scalar-relativistic r²SCAN gives a neutral Sn atom interacting with a neutral Cs atom in vacuum (lowest electronic state found, unrestricted calculation) an excess of α over β electrons at an interatomic distance of 0.35 Å of 3, an excess of α over β electrons at an interatomic distance of 0.45 Å of 1, an excess of α over β electrons at an interatomic distance of 0.5 Å of 1, an excess of α over β electrons at an interatomic distance of 0.6 Å of 3, an excess of α over β electrons at an interatomic distance of 0.7 Å of 1 and an excess of α over β electrons at an interatomic distance of 0.8 Å of 3.